DFT results

r2SCAN gives TcTi<sub>2</sub>O<sub>6</sub> (space group P2/m, #10) a ρ<sub>calc</sub> of 5.03 g/cm3 and an E<sub>coh</sub> of 6.39 eV per atom.
r²SCAN+U predicts that NiLu<sub>2</sub>O<sub>4</sub> (space group Fd-3m, #227) has a ρ<sub>calc</sub> of 8.33 g/cm3 and an energy relative to the most stable decomposition products of 239 meV atom⁻¹.
r2SCAN gives V2CuSn (space group P42/mmc) a ρ<sub>calc</sub> of 7.60 g/cm3, an energy relative to the most stable decomposition products of 90 meV atom⁻¹, an E<sub>coh</sub> of 4.16 eV per atom and an electronic DOS g(E<sub>F</sub>) of 0.41 per eV per atom.
r²SCAN+rVV10 predicts that SnBiCl<sub>5</sub> (space group P2<sub>1</sub>/c, #14) has a ρ<sub>calc</sub> of 4.57 g/cm3, an energy relative to the most stable decomposition products of 11 meV atom⁻¹ and an E<sub>coh</sub> of 3.01 eV per atom.
r2SCAN gives HBO<sub>2</sub> (metaboric acid) (space group Pca2<sub>1</sub>, #29) a ρ<sub>calc</sub> of 2.63 g/cm3, an energy relative to the most stable decomposition products of 51 meV atom⁻¹ and an E<sub>coh</sub> of 5.51 eV per atom. Experiment gives HBO2 (cubic, P-43n) a density of 2.487 g/cm³ (single crystal).
r2SCAN predicts that Fe3SnSi (space group Pmm2) has a ρ<sub>calc</sub> of 6.56 g/cm3, an energy relative to the most stable decomposition products of 44 meV atom⁻¹, an E<sub>coh</sub> of 4.51 eV per atom and an electronic DOS g(E<sub>F</sub>) of 0.39 per eV per atom.
r2SCAN predicts that Al<sub>2</sub>BN<sub>3</sub> (space group P2<sub>1</sub>, #4) has a ρ<sub>calc</sub> of 3.11 g/cm3, an energy relative to the most stable decomposition products of 111 meV atom⁻¹ and an E<sub>coh</sub> of 6.06 eV per atom.
r2SCAN gives Y<sub>2</sub>La<sub>4</sub>Ca<sub>6</sub>O<sub>15</sub> (space group C2/m, #12) a ρ<sub>calc</sub> of 4.92 g/cm3 and an E<sub>coh</sub> of 6.38 eV per atom.
r2SCAN gives ZrMg<sub>2</sub>O<sub>3</sub> (space group P-3m1, #164) a ρ<sub>calc</sub> of 5.04 g/cm3, an energy relative to the most stable decomposition products of 94 meV atom⁻¹ and an E<sub>coh</sub> of 5.80 eV per atom.
r²SCAN+rVV10 gives AuSbO (space group P-1, #2) a ρ<sub>calc</sub> of 9.69 g/cm3, an energy relative to the most stable decomposition products of 73 meV atom⁻¹, an E<sub>coh</sub> of 3.89 eV per atom and an electronic DOS g(E<sub>F</sub>) of 0.15 per eV per atom.
r²SCAN+rVV10 gives Au<sub>2</sub>GeMoO<sub>6</sub> (space group P-1, #2) a ρ<sub>calc</sub> of 7.78 g/cm3, an energy relative to the most stable decomposition products of 92 meV atom⁻¹ and an E<sub>coh</sub> of 4.82 eV per atom.
r²SCAN+rVV10 gives In2AlAsP2 (space group P21) a ρ<sub>calc</sub> of 4.46 g/cm3, an energy relative to the most stable decomposition products of 18 meV atom⁻¹ and an E<sub>coh</sub> of 3.66 eV per atom.
r2SCAN predicts that In<sub>2</sub>PtZr<sub>2</sub> (space group I4<sub>1</sub>/amd, #141) has a ρ<sub>calc</sub> of 9.07 g/cm3, an E<sub>coh</sub> of 5.03 eV per atom and an electronic DOS g(E<sub>F</sub>) of 0.442 per eV per atom.
r²SCAN+rVV10 predicts that ZnAg<sub>5</sub>Cs<sub>5</sub>As<sub>4</sub> (space group P2/m, #10) has a ρ<sub>calc</sub> of 5.04 g/cm3, an energy relative to the most stable decomposition products of 39 meV atom⁻¹ and an E<sub>coh</sub> of 2.64 eV per atom.
r²SCAN+rVV10 gives Cu2HgSn2O4 (space group P2/m) a ρ<sub>calc</sub> of 6.50 g/cm3, an energy relative to the most stable decomposition products of 567 meV atom⁻¹, an E<sub>coh</sub> of 3.77 eV per atom and an electronic DOS g(E<sub>F</sub>) of 0.25 per eV per atom.
r²SCAN+rVV10 gives CoAg<sub>2</sub>Ge<sub>2</sub>Te<sub>5</sub> (space group Pmma, #51) a ρ<sub>calc</sub> of 6.94 g/cm3, an energy relative to the most stable decomposition products of 168 meV atom⁻¹, an E<sub>coh</sub> of 3.14 eV per atom and an electronic DOS g(E<sub>F</sub>) of 0.21 per eV per atom.
r²SCAN+U gives SnFe<sub>2</sub>CdO<sub>6</sub> (space group Pbcm, #57) a ρ<sub>calc</sub> of 6.14 g/cm3 and an energy relative to the most stable decomposition products of 27 meV atom⁻¹.
r2SCAN gives YLi (space group C2/m, #12) a ρ<sub>calc</sub> of 2.91 g/cm3, an energy relative to the most stable decomposition products of 22 meV atom⁻¹, an E<sub>coh</sub> of 2.83 eV per atom and an electronic DOS g(E<sub>F</sub>) of 0.67 per eV per atom.
r2SCAN predicts that CuLa<sub>3</sub>O<sub>5</sub> (space group P-1, #2) has a ρ<sub>calc</sub> of 6.13 g/cm3 and an energy relative to the most stable decomposition products of 34 meV atom⁻¹.
r2SCAN gives GaMnSi (space group Fdd2, #43) (spin polarization neglected) a ρ<sub>calc</sub> of 6.99 g/cm3 and an E<sub>coh</sub> of 3.61 eV per atom.
r2SCAN predicts that SnCrSe<sub>2</sub> (space group I4/mmm, #139) has a ρ<sub>calc</sub> of 5.22 g/cm3, an energy relative to the most stable decomposition products of 211 meV atom⁻¹, an E<sub>coh</sub> of 3.37 eV per atom and an electronic DOS g(E<sub>F</sub>) of 0.40 per eV per atom.
r²SCAN+rVV10 predicts that AlCu<sub>5</sub>O<sub>3</sub>S (space group P-1, #2) has a ρ<sub>calc</sub> of 5.80 g/cm3, an energy relative to the most stable decomposition products of 84 meV atom⁻¹ and an E<sub>coh</sub> of 4.70 eV per atom.
r2SCAN predicts that bixbyite indium oxide (spin polarization neglected) has a ρ<sub>calc</sub> of 7.04 g/cm3 and an E<sub>coh</sub> of 4.51 eV per atom. As measured, In2O3 (Ia-3) has a cohesive energy of 4.46 eV per atom (heats of formation). As measured, In2O3 (bcc, Ia-3) has a density of 7.18 g/cm³.
r²SCAN+U predicts that MnSiO<sub>3</sub> (manganese metasilicate) (space group R-3, #148) has a ρ<sub>calc</sub> of 4.57 g/cm3 and an energy relative to the most stable decomposition products of 113 meV atom⁻¹. Experimentally, MnSiO3 (P-1) has a density of 3.6 g/cm³ (293 K).
r2SCAN gives Rh<sub>2</sub>Nb<sub>2</sub>B<sub>3</sub> (space group Pc, #7) a ρ<sub>calc</sub> of 8.89 g/cm3, an energy relative to the most stable decomposition products of 12 meV atom⁻¹, an E<sub>coh</sub> of 6.72 eV per atom and an electronic DOS g(E<sub>F</sub>) of 0.27 per eV per atom.
r2SCAN predicts that Cs<sub>3</sub>SiH<sub>3</sub>I<sub>2</sub> (space group P3m1, #156) has a ρ<sub>calc</sub> of 3.81 g/cm3, an energy relative to the most stable decomposition products of 42 meV atom⁻¹ and an E<sub>coh</sub> of 2.70 eV per atom.
r2SCAN predicts that Ba<sub>2</sub>SiSb<sub>6</sub> (space group C2/c, #15) has a ρ<sub>calc</sub> of 5.47 g/cm3, an energy relative to the most stable decomposition products of 56 meV atom⁻¹ and an E<sub>coh</sub> of 3.23 eV per atom.
r2SCAN gives Sn<sub>3</sub>Pd<sub>4</sub>Co<sub>2</sub>Sc<sub>3</sub> (space group I4/mmm, #139) a ρ<sub>calc</sub> of 8.56 g/cm3, an energy relative to the most stable decomposition products of 16 meV atom⁻¹, an E<sub>coh</sub> of 4.70 eV per atom and an electronic DOS g(E<sub>F</sub>) of 0.40 per eV per atom.
r²SCAN+rVV10 predicts that HgCuPCl (space group I4/mmm, #139) has a ρ<sub>calc</sub> of 6.54 g/cm3, an energy relative to the most stable decomposition products of 315 meV atom⁻¹, an E<sub>coh</sub> of 2.56 eV per atom and an electronic DOS g(E<sub>F</sub>) of 0.24 per eV per atom.
r2SCAN predicts that WSnRaO<sub>6</sub> (space group Cmcm, #63) has a ρ<sub>calc</sub> of 7.12 g/cm3, an energy relative to the most stable decomposition products of 113 meV atom⁻¹ and an E<sub>coh</sub> of 5.70 eV per atom.
r²SCAN+rVV10 predicts that Ru<sub>3</sub>P<sub>4</sub> (space group C2/m, #12) has a ρ<sub>calc</sub> of 7.27 g/cm3, an energy relative to the most stable decomposition products of 41 meV atom⁻¹, an E<sub>coh</sub> of 5.52 eV per atom and an electronic DOS g(E<sub>F</sub>) of 0.19 per eV per atom.
r2SCAN predicts that Ti<sub>2</sub>AlN<sub>3</sub> (space group P3m1, #156) has a ρ<sub>calc</sub> of 4.66 g/cm3, an energy relative to the most stable decomposition products of 31 meV atom⁻¹, an E<sub>coh</sub> of 6.36 eV per atom and an electronic DOS g(E<sub>F</sub>) of 0.28 per eV per atom.